DFT results

Calculations on PtAsS₄ (C2/m, monoclinic) with r²SCAN+rVV10 yield an exfoliation energy per unit area of 20.2 meV/Å², an energy of exfoliation of 70 meV/atom, an exfoliation energy E_exf referenced to a more stable stacking sequence of 20.6 meV/Å², a Fermi-level DOS of the isolated layer of 0.51 per eV per atom and a Φ_monolayer of 5.36 eV.
With r²SCAN+rVV10, we obtain for RhVSe4 (Cm) an exfoliation energy per unit area of 23.5 meV/Å², an energy of exfoliation of 80 meV/atom, a vacuum level difference between the two sides of the monolayer of 0.02 eV and a single-layer thickness (outermost atoms, center to center) of 3.36 Å.
Calculations on Y₄C₂Te (R3̄m, rhombohedral) with r²SCAN+rVV10 yield an exfoliation energy per unit area of 100.8 meV/Å², an energy of exfoliation of 175 meV/atom, an exfoliation energy E_exf referenced to a more stable stacking sequence of 113.8 meV/Å², a Fermi-level DOS of the isolated layer of 0.46 per eV per atom and a Φ_monolayer of 3.66 eV.
With r²SCAN+rVV10, we obtain for GdBrF₂ (R3̄m, rhombohedral) an exfoliation energy per unit area of 13.2 meV/Å², an energy of exfoliation of 23 meV/atom, a monolayer ionization potential of 8.03 eV and an electron affinity (EA) of a single layer of 4.40 eV.
With r²SCAN+rVV10, we obtain for Co₂RuTa₄Se₁₂ (C2/m, monoclinic) an exfoliation energy per unit area of 22.4 meV/Å², an energy of exfoliation of 72 meV/atom, a Fermi-level DOS of the isolated layer of 0.20 per eV per atom, a Φ_monolayer of 5.28 eV and a net moment μ_net of the free-standing layer of 1.18 μB per formula unit.
With r²SCAN+rVV10, we obtain for NpGeI₆ (C2/m, monoclinic) an exfoliation energy per unit area of 13.6 meV/Å², an energy of exfoliation of 87 meV/atom and a monolayer ionization potential of 6.30 eV.
Calculations on BiScTe3 (R3m) with r²SCAN+rVV10 yield an exfoliation energy per unit area of 22.6 meV/Å², an energy of exfoliation of 71 meV/atom, a vacuum level difference between the two sides of the monolayer of 1.19 eV and a single-layer thickness (outermost atoms, center to center) of 7.18 Å.
Calculations on C₃₀H₃₄Co₂N₄O₈ (P1̄, triclinic) with r²SCAN+rVV10 yield an exfoliation energy per unit area of 15.1 meV/Å², an energy of exfoliation of 22 meV/atom, a monolayer ionization potential of 4.45 eV and an electron affinity (EA) of a single layer of 2.77 eV.
Calculations on C₂H₅CuO₄P (P2₁/c, monoclinic) with r²SCAN+rVV10 yield an exfoliation energy per unit area of 13.2 meV/Å², an energy of exfoliation of 14 meV/atom, a monolayer ionization potential of 5.74 eV and an electron affinity (EA) of a single layer of 3.84 eV.
With r²SCAN+rVV10, we obtain for YCoB (P4/nmm, tetragonal) an exfoliation energy per unit area of 121.2 meV/Å², an energy of exfoliation of 250 meV/atom, a Fermi-level DOS of the isolated layer of 0.34 per eV per atom, a Φ_monolayer of 3.46 eV and a net moment μ_net of the free-standing layer of 0.73 μB per formula unit.
Calculations on arsenic dioxide (P1̄, triclinic) with r²SCAN+rVV10 yield an exfoliation energy per unit area of 22.0 meV/Å², an energy of exfoliation of 55 meV/atom, a monolayer ionization potential of 7.05 eV and an electron affinity (EA) of a single layer of 2.90 eV.
With r²SCAN+rVV10, we obtain for BaBi₂O₄ (C2/m, monoclinic) an exfoliation energy per unit area of 22.0 meV/Å², an energy of exfoliation of 42 meV/atom and a monolayer ionization potential of 5.01 eV.
With r²SCAN+rVV10, we obtain for MnS₅F (P1, triclinic) an exfoliation energy per unit area of 26.8 meV/Å², an energy of exfoliation of 72 meV/atom, a Fermi-level DOS of the isolated layer of 0.17 per eV per atom, a monolayer band overlap of 0.11 eV and a vacuum level difference between the two sides of the monolayer of 2.04 eV.
With r²SCAN+rVV10, we obtain for PaO₂Br (Cmcm, orthorhombic) an exfoliation energy per unit area of 13.8 meV/Å², an energy of exfoliation of 29 meV/atom and a monolayer ionization potential of 7.90 eV.
With r²SCAN+rVV10, we obtain for SrCaNiZn (R3m) an exfoliation energy per unit area of 47.7 meV/Å², an energy of exfoliation of 180 meV/atom, a Fermi-level DOS of the isolated layer of 0.64 per eV per atom, a vacuum level difference between the two sides of the monolayer of 0.13 eV and a single-layer thickness (outermost atoms, center to center) of 3.79 Å.
With r²SCAN+rVV10, we obtain for YS₂Br₂ (P1̄, triclinic) an exfoliation energy per unit area of 10.8 meV/Å², an energy of exfoliation of 53 meV/atom, a monolayer ionization potential of 6.71 eV and an electron affinity (EA) of a single layer of 4.98 eV.
Calculations on LiTf (P2₁/c, monoclinic) with r²SCAN+rVV10 yield an exfoliation energy per unit area of 10.1 meV/Å², an energy of exfoliation of 13 meV/atom, a monolayer ionization potential of 8.21 eV and an electron affinity (EA) of a single layer of 0.81 eV.
With r²SCAN+rVV10, we obtain for AgSbI (P1̄, triclinic) an exfoliation energy per unit area of 17.1 meV/Å², an energy of exfoliation of 88 meV/atom and a monolayer ionization potential of 5.92 eV.
With r²SCAN+rVV10, we obtain for TlTaOBr₄ (C2, monoclinic) an exfoliation energy per unit area of 15.2 meV/Å², an energy of exfoliation of 65 meV/atom and a monolayer ionization potential of 6.88 eV.
Calculations on GeP (P-3m1) with r²SCAN+rVV10 yield an exfoliation energy per unit area of 30.0 meV/Å², an energy of exfoliation of 92 meV/atom, an E_exf (unrelaxed layer) of 38.1 meV/Å² and a monolayer ionization potential of 5.55 eV.
With r²SCAN+rVV10, we obtain for C5H3CoN8NaO2 (C2/c) an exfoliation energy per unit area of 15.8 meV/Å², an energy of exfoliation of 13 meV/atom, a monolayer ionization potential of 5.21 eV and an electron affinity (EA) of a single layer of 3.74 eV.
With r²SCAN+rVV10, we obtain for BaCuSi (P4/nmm) an exfoliation energy per unit area of 32.4 meV/Å², an energy of exfoliation of 94 meV/atom, a Fermi-level DOS of the isolated layer of 0.84 per eV per atom, a Φ_monolayer of 2.53 eV and a single-layer thickness (outermost atoms, center to center) of 5.29 Å.
With r²SCAN+rVV10, we obtain for ordered Mg₀.₇₅Zn₀.₂₅Cl₂ (R3̄m, rhombohedral) an exfoliation energy per unit area of 11.7 meV/Å², an energy of exfoliation of 44 meV/atom, a monolayer ionization potential of 8.37 eV and an electron affinity (EA) of a single layer of 2.99 eV.
Calculations on TlAu₃O₆ (C2/m, monoclinic) with r²SCAN+rVV10 yield an exfoliation energy per unit area of 34.5 meV/Å², an energy of exfoliation of 139 meV/atom and a monolayer ionization potential of 6.83 eV.